Calculated properties

Q: What does DFT-r2SCAN give for neutral Ga_Sc in ScRuGa5 (P4/mmm) (calculated in a cell of 28 atoms)?
A: The average nearest-neighbor outward relaxation at the defect site is -0.007 Å and the max. displacement of host atoms is 0.116 Å.

Task: estimate the DFT-r2SCAN result for neutral Bi_Au in Pd3AuBi2Sb6 (R-3) (calculated in a cell of 48 atoms).
Answer: average nearest-neighbor outward relaxation at the defect site 0.231 Å and max. displacement of host atoms 0.232 Å

Q: What does DFT-r2SCAN give for neutral V_Cs in Cs2PdI2Cl4 (I4/mmm) (calculated in a cell of 36 atoms)?
A: The average nearest-neighbor outward relaxation at the defect site is 0.029 Å and the max. displacement of host atoms is 0.282 Å.

Task: estimate the DFT-r2SCAN result for neutral V_Ni (site 2 of 4) in RhCo2Ni9 (P4/mmm) (calculated in a cell of 48 atoms).
Answer: average nearest-neighbor outward relaxation at the defect site -0.034 Å and max. displacement of host atoms 0.072 Å

Task: estimate the DFT-r2SCAN result for neutral Zr_Ni (5-fold site) in Zr2PtNi3Si4 (P-4m2) (calculated in a cell of 40 atoms).
Answer: average nearest-neighbor outward relaxation at the defect site 0.302 Å and max. displacement of host atoms 0.421 Å

Task: estimate the DFT-r2SCAN result for neutral As_Sb in Zr3Ni4Sb2As2 (Fmm2) (calculated in a cell of 33 atoms).
Answer: average nearest-neighbor outward relaxation at the defect site -0.064 Å and max. displacement of host atoms 0.095 Å

Q: What does DFT-r2SCAN give for a neutral Pd vacancy (site 4 of 7) in Pt3Pd13 (Amm2) (32-atom cell)?
A: The average nearest-neighbor outward relaxation at the defect site is -0.049 Å and the max. displacement of host atoms is 0.068 Å.

Task: estimate the DFT-r2SCAN result for a neutral Ti vacancy (next to 6 Au, 6 Ti and 2 Zr) in ZrTi3Au4 (P4mm) (32-atom cell).
Answer: average nearest-neighbor outward relaxation at the defect site -0.051 Å and max. displacement of host atoms 0.315 Å

Q: What does DFT-r2SCAN give for neutral V_Ni (site 1 of 3) in CoNi3Ge4 (Pm) (calculated in a cell of 32 atoms)?
A: The average nearest-neighbor outward relaxation at the defect site is -0.034 Å and the max. displacement of host atoms is 0.186 Å.

Task: estimate the DFT-r2SCAN result for a neutral Pt-on-Y antisite in Y2Pt3AgGe4 (P-4m2) (30-atom cell).
Answer: average nearest-neighbor outward relaxation at the defect site 0.004 Å and max. displacement of host atoms 0.338 Å

Task: estimate the r²SCAN+rVV10 result for neutral V_Ta in TaPtS2Se2 (P3m1) (calculated in a cell of 24 atoms).
Answer: average nearest-neighbor outward relaxation at the defect site -0.011 Å and max. displacement of host atoms 0.105 Å

Q: What does DFT-r2SCAN give for neutral Pt_Si in Pt5PbSi (P4/mmm) (calculated in a cell of 28 atoms)?
A: The average nearest-neighbor outward relaxation at the defect site is 0.134 Å and the max. displacement of host atoms is 0.142 Å.

Q: What does DFT-r2SCAN give for neutral Mg_Nb in MgNbZn2 (P4/mmm) (calculated in a cell of 32 atoms)?
A: The average nearest-neighbor outward relaxation at the defect site is -0.005 Å and the max. displacement of host atoms is 0.025 Å.

Q: What does DFT-HSE06 give for neutral Se_Pb (next to 2 S, 1 Se and 3 Te) in Pb5S2SeTe2 (C2/m) (calculated in a cell of 30 atoms)?
A: The average nearest-neighbor outward relaxation at the defect site is 0.013 Å and the max. displacement of host atoms is 0.398 Å.

Q: What does DFT-r2SCAN give for neutral V_Y (site 3 of 3) in La2Y3LuO9 (P3m1) (calculated in a cell of 45 atoms)?
A: The average nearest-neighbor outward relaxation at the defect site is 0.258 Å and the max. displacement of host atoms is 0.796 Å.

Task: estimate the DFT-r2SCAN result for neutral Sc_Pd in Sc4PdAu2Ga (R-3m) (calculated in a cell of 32 atoms).
Answer: average nearest-neighbor outward relaxation at the defect site 0.155 Å and max. displacement of host atoms 0.277 Å

Task: estimate the DFT-r2SCAN result for neutral V_Cs in Cs2SrMnBr6 (P-3m1) (calculated in a cell of 30 atoms).
Answer: average nearest-neighbor outward relaxation at the defect site 0.074 Å and max. displacement of host atoms 0.234 Å

Q: What does DFT-r2SCAN give for neutral V_Au (10-fold site) in CaPd4Au8 (C2/m) (calculated in a cell of 26 atoms)?
A: The average nearest-neighbor outward relaxation at the defect site is -0.046 Å and the max. displacement of host atoms is 0.122 Å.

Q: What does DFT-r2SCAN give for neutral V_Cs in Cs2AgPbCl6 (I4/mmm) (calculated in a cell of 40 atoms)?
A: The average nearest-neighbor outward relaxation at the defect site is 0.089 Å and the max. displacement of host atoms is 0.096 Å.

Task: estimate the DFT-r2SCAN result for neutral Te_Sn (next to 3 S and 3 Se) in Sn4S3Se4Te (R3m) (calculated in a cell of 24 atoms).
Answer: average nearest-neighbor outward relaxation at the defect site 0.092 Å and max. displacement of host atoms 0.102 Å

Task: estimate the DFT-r2SCAN result for a neutral Rb vacancy in Rb2CdNiF6 (Fm-3m) (30-atom cell) (remark: not the ground state).
Answer: average nearest-neighbor outward relaxation at the defect site 0.059 Å and max. displacement of host atoms 0.092 Å

Q: What does DFT-r2SCAN give for a neutral Zn-on-Sc antisite (5-fold site) in Sc2Zn2O5 (R3m) (36-atom cell)?
A: The average nearest-neighbor outward relaxation at the defect site is 0.002 Å and the max. displacement of host atoms is 0.065 Å.

Q: What does DFT-r2SCAN give for neutral V_Ag (next to 9 Ag and 3 Cu) in Ag4Cu3 (R-3m) (calculated in a cell of 28 atoms)?
A: The average nearest-neighbor outward relaxation at the defect site is -0.027 Å and the max. displacement of host atoms is 0.059 Å.

Q: What does DFT-HSE06 give for a neutral O vacancy (site 2 of 3) in SrPbHf2O6 (Imm2) (30-atom cell)?
A: The average nearest-neighbor outward relaxation at the defect site is 0.049 Å and the max. displacement of host atoms is 0.668 Å.

Q: What does DFT-r2SCAN give for neutral V_Au (next to 3 Au, 3 In and 6 Pd) in Pd4Au3In2 (C2/m) (calculated in a cell of 36 atoms)?
A: The average nearest-neighbor outward relaxation at the defect site is -0.063 Å and the max. displacement of host atoms is 0.274 Å.

Task: estimate the DFT-r2SCAN result for neutral V_As (site 3 of 4) in InGa2As3 (P1) (calculated in a cell of 36 atoms).
Answer: average nearest-neighbor outward relaxation at the defect site -0.202 Å and max. displacement of host atoms 0.913 Å

Task: estimate the DFT-r2SCAN result for a neutral Al-on-Sb antisite in InAlPSb (P3m1) (36-atom cell).
Answer: average nearest-neighbor outward relaxation at the defect site -0.137 Å and max. displacement of host atoms 0.257 Å

Task: estimate the DFT-r2SCAN result for neutral V_Ga (site 1 of 3) in Ba2ZnIn3Ga4 (P-4m2) (calculated in a cell of 30 atoms).
Answer: average nearest-neighbor outward relaxation at the defect site -0.049 Å and max. displacement of host atoms 0.066 Å

Q: What does DFT-r2SCAN give for a neutral Cu vacancy in WMo3Cu2Al10 (Cmmm) (32-atom cell)?
A: The average nearest-neighbor outward relaxation at the defect site is -0.015 Å and the max. displacement of host atoms is 0.021 Å.

Q: What does DFT-r2SCAN give for neutral V_O (site 6 of 8) in HfNbTi2O8 (Pmm2) (calculated in a cell of 24 atoms)?
A: The average nearest-neighbor outward relaxation at the defect site is -0.007 Å and the max. displacement of host atoms is 0.106 Å.

Q: What does DFT-r2SCAN give for a neutral Zn vacancy (site 2 of 3) in 6H-ZnS (P63mc) (36-atom cell)?
A: The average nearest-neighbor outward relaxation at the defect site is -0.039 Å and the max. displacement of host atoms is 0.079 Å.

Q: What does DFT-r2SCAN give for neutral V_Al in In2Al2AsSb3 (P-4m2) (calculated in a cell of 32 atoms)?
A: The average nearest-neighbor outward relaxation at the defect site is -0.159 Å and the max. displacement of host atoms is 0.305 Å.